First-principles data

Task: estimate the rev-vdW-DF2 result for a parallel bilayer of BN in Ab Bc stacking (at -2% biaxial strain, sites lettered from the bottom, anions in capitals) (remark: not checked against measurements; sensitive to the choice of valence shells).
Answer: interlayer spacing between the facing atomic planes 3.280 Å

Task: estimate the LDA result for a parallel bilayer of InSe in AbbA BccB stacking (at -2% biaxial strain, sites lettered from the bottom, anions in capitals) (remark: not checked against measurements).
Answer: interlayer spacing between the facing atomic planes 2.917 Å, electrostatic potential step (vacuum above minus below) -20.8 mV, interlayer shear mode of rigid layers 13.3 cm-1, interlayer breathing mode of rigid layers 24.0 cm-1 and mean electrostatic potential at the upper layer's atoms minus the lower's -21.5 mV